DFT results

At the r2SCAN+rVV10 level, the (0001) surface of β-Si₃N₄ bearing 6.0 NH₂ and 6.0 NH per nm², after 6.0 NH₂ per nm² were replaced by Cl (surface area of 1.50 nm² per cell) shows a surface-modification-induced change in vacuum level relative to the electrostatic potential at the slab center of 2.25 eV.

According to RPBE//r2SCAN+rVV10, reconstructed, F-bearing fluorinated monoclinic HfO₂(1̄11) after substitution of F for O (1.5 O sites per nm², 2 F per site) (surface area of 1.31 nm² per cell) (remark: a rebuilt layer, which a real surface needn't reach) has a surface-modification-induced change in vacuum level relative to the electrostatic potential at the slab center of 0.23 eV.

At the rev-vdW-DF2//r2SCAN+rVV10 level, the reconstructed clean β-Ga₂O₃(010) surface after adsorption of 2.9 HCl molecules per nm² (surface area of 1.37 nm² per cell) shows a surface-modification-induced change in vacuum level relative to the electrostatic potential at the slab center of -0.05 eV.

At the RPBE//r2SCAN+rVV10 level, initially bare rutile-phase TiO₂(110) with O replaced by Br (2 Br per O) at an areal density of 1.7 O nm⁻² (surface area of 1.15 nm² per cell) (remark: a rebuilt layer, which a real surface needn't reach; sensitive to the slab's thickness) shows a surface-modification-induced change in vacuum level relative to the electrostatic potential at the slab center of 0.62 eV.

At the r2SCAN+rVV10 level, initially bare Si(100), with buckled dimers (p(2×2)), after adsorbing 5.1 HF per nm² (1.18 nm² cell) (remark: a rebuilt layer, which a real surface needn't reach; this method missed its lab check on level shifts) shows a surface-modification-induced change in vacuum level relative to the electrostatic potential at the slab center of 0.23 eV.

According to rev-vdW-DF2//r2SCAN+rVV10, Br-substituted α-Al₂O₃(0001) (initially bare, 0.7 O replaced per nm², 2 Br per replaced O) (surface area of 1.37 nm² per cell) has a surface-modification-induced change in vacuum level relative to the electrostatic potential at the slab center of 1.21 eV.

At the HSE06//r2SCAN+rVV10 level, (0001)-oriented AlN with NH₂ (θ = 0.75) and NH₃ (θ = 0.25) preadsorbed on separate top Al atoms, plus HF adsorbed at an areal density of 6.0 × 10¹⁴ cm⁻² (surface area of 1.00 nm² per cell) (remark: the polar slab has an unscreened field) shows a surface-modification-induced change in vacuum level relative to the electrostatic potential at the slab center of 0.27 eV.

At the r2SCAN+rVV10 level, the initially bare GaN(101̄0) surface at HCl coverage of 6.1 nm⁻² (surface area of 0.99 nm² per cell) shows a surface-modification-induced change in vacuum level relative to the electrostatic potential at the slab center of 1.66 eV.

At the RPBE//r2SCAN+rVV10 level, an α-quartz SiO₂(0001) slab with 1.4 HCl adsorbed per nm² of its initially bare, Si–O–Si-bridged face (surface area of 1.44 nm² per cell) (remark: a rebuilt layer, which a real surface needn't reach) shows a surface-modification-induced change in vacuum level relative to the electrostatic potential at the slab center of -0.20 eV.

At the r2SCAN+rVV10 level, hydroxylated wurtzite ZnO(0001) bearing 5.6 μ-OH per nm², after Br replaced 1.8 OH per nm² (surface area of 1.08 nm² per cell) (remark: a rebuilt layer, which a real surface needn't reach; the polar slab has an unscreened field) shows a surface-modification-induced change in vacuum level relative to the electrostatic potential at the slab center of 1.47 eV.

At the rev-vdW-DF2//r2SCAN+rVV10 level, Si₀.₅Ge₀.₅(100) with 6.5 O atoms per nm² adsorbed onto its 2×1 phase of doubly H-occupied dimers (one H on each atom) (surface area of 1.23 nm² per cell) (remark: a rebuilt layer, which a real surface needn't reach; one random arrangement of the alloy; r2SCAN+rVV10 missed its lab check on level shifts) shows a surface-modification-induced change in vacuum level relative to the electrostatic potential at the slab center of 0.24 eV.